DFT results

Formula	Case	Theory	Remark	Result
wurtzite CoO(0001) with 5.7 bridging OH per nm² (a model of cobalt's native oxide)	bis(tert-butylimido)bis(dimethylamido)molybdenum adsorbed, 1.40 nm² cell	r²SCAN+rVV10	-	closest Mo···O contact, Mo of the molecule to O of the surface 2.28 angstrom; closest N···Co contact, N of the molecule to Co of the surface 2.12 angstrom; closest N···H contact, N of the molecule to H of the surface 2.00 angstrom; adsorption-induced elongation of the molecule's longest-stretched Mo-N bond 9 %; net Bader charge of the adsorbed molecule 0.06 e
hydroxylated rutile SnO2(110) surface, terminal OH density 4.7 nm⁻² and bridging OH density 4.7 nm⁻²	MoOCl4 adsorbed, A = 1.29 nm² per cell	r²SCAN+rVV10	a lower, reacted state exists; includes a surface proton's move; sensitive to the slab's thickness	closest Mo···O contact, Mo of the molecule to O of the surface 1.81 angstrom; closest Cl···H contact, Cl of the molecule to H of the surface 2.02 angstrom; closest O···H contact, O of the molecule to H of the surface 1.70 angstrom; adsorption-induced elongation of the molecule's longest-stretched Mo-Cl bond 13 %; net Bader charge of the adsorbed molecule -0.46 e
Si0.5Ge0.5(100) with OH on each dimer's Si and H on its Ge, on alternate sides of the row	MoO2Cl2 adsorbed on a full inhibitor layer of (dimethylamino)trimethylsilane (bound by SiMe3(NMe2) + H* → SiC3H9* + C2H7N; 3.3 per nm²), less one molecule per cell,, A = 1.22 nm² per cell	r²SCAN+rVV10	one random arrangement of the alloy	closest Mo···O contact, Mo of the molecule to O of the surface 2.31 angstrom; z-position of the precursor Mo relative to the top heavy atom of the undisturbed layer -0.8 angstrom
a-Al2O3 with 7.2 F/nm²	MoCl5 adsorbed, A = 1.11 nm² per cell	r²SCAN+rVV10	includes a rearrangement of the surface; one patch of a glass that a learned potential made; the adsorbed molecule has a nearly broken bond; the slab has a lower form	closest Mo···O contact, Mo of the molecule to O of the surface 1.79 angstrom; closest Cl···Al contact, Cl of the molecule to Al of the surface 2.18 angstrom; adsorption-induced elongation of the molecule's longest-stretched Mo-Cl bond 25 %; net Bader charge of the adsorbed molecule -0.51 e
OH-terminated amorphous InGaZnO4 (6.9 OH nm⁻²)	MoF6 adsorbed, A = 1.16 nm² per cell	r²SCAN+rVV10	a lower, reacted state exists; includes a rearrangement of the surface; one patch of a glass that a learned potential made; the slab has a lower form	closest Mo···O contact, Mo of the molecule to O of the surface 1.75 angstrom; closest F···In contact, F of the molecule to In of the surface 2.18 angstrom; closest F···H contact, F of the molecule to H of the surface 1.61 angstrom; adsorption-induced elongation of the molecule's longest-stretched Mo-F bond 14 %; net Bader charge of the adsorbed molecule -0.72 e
a-SiO2 with 4.1 F/nm²	MoOCl4 adsorbed, A = 1.45 nm² per cell	r²SCAN+rVV10	one patch of a glass that a learned potential made; the slab has a lower form	closest Mo···O contact, Mo of the molecule to O of the surface 3.42 angstrom; net Bader charge of the adsorbed molecule 0.03 e
hydroxylated w-ZnO(0001) with 5.6 bridging OH nm⁻²	MoF6 adsorbed, A = 1.08 nm² per cell	r²SCAN+rVV10	includes a rearrangement of the surface; the polar slab has an unscreened field	closest Mo···O contact, Mo of the molecule to O of the surface 1.74 angstrom; closest F···Zn contact, F of the molecule to Zn of the surface 2.04 angstrom; closest F···H contact, F of the molecule to H of the surface 1.67 angstrom; adsorption-induced elongation of the molecule's longest-stretched Mo-F bond 17 %; net Bader charge of the adsorbed molecule -0.79 e
bare amorphous HfO2 surface	MoF6 adsorbed, A = 1.19 nm² per cell	r²SCAN+rVV10	a lower, reacted state exists; includes a rearrangement of the surface; one patch of a glass that a learned potential made	closest Mo···O contact, Mo of the molecule to O of the surface 1.72 angstrom; closest F···Hf contact, F of the molecule to Hf of the surface 2.14 angstrom; adsorption-induced elongation of the molecule's longest-stretched Mo-F bond 17 %; net Bader charge of the adsorbed molecule -0.74 e